NaLiP₂O₆ (C2/c) by r2SCAN => energy offset between the first and second valence bands 0.00 eV
Cs₅H₄Br (C2/m) by r2SCAN+rVV10 => energy offset between the first and second valence bands 0.09 eV
Hg₂SICl (C2/m) by r2SCAN+rVV10 => energy offset between the first and second valence bands 0.14 eV
Li₄GeSe₄ (Cmcm) by r2SCAN => energy offset between the first and second valence bands 0.02 eV
LiTaO3 (Cmcm) by r2SCAN => energy offset between the first and second valence bands 0.08 eV
Y3Ag3TeS8 (R-3m) by r2SCAN => energy offset between the first and second valence bands 0.12 eV
KTb(CO₃)₂ (C2/c) by r2SCAN => energy offset between the first and second valence bands 0.36 eV
YAgSeS (P2₁) by r2SCAN => energy offset between the first and second valence bands 0.47 eV